{"formula": "ScInAl2O6", "sg": "P-3m1, #164", "xc": "PBEsol", "static k value": 13.3}
{"formula": "Y2ZnSi", "sg": "Amm2, #38", "case": "in the Y2ZnAl lattice", "xc": "HSE12", "computed band gap E_g [eV]": 0.00}
{"formula": "Na2Sc2SeTe3", "sg": "C2", "case": "on the lattice of Na2Ga2SeTe3", "xc": "r2SCAN", "computed minimum direct energy gap [eV]": 2.377}
{"formula": "RaCaSe2", "sg": "R-3m, #166", "case": "in the RaPbSe2 lattice", "xc": "PET-MAD-S 1.6 (machine-learned potential)", "softest optical mode frequency at q = 0 (negative if unstable) [cm⁻¹]": 68.08}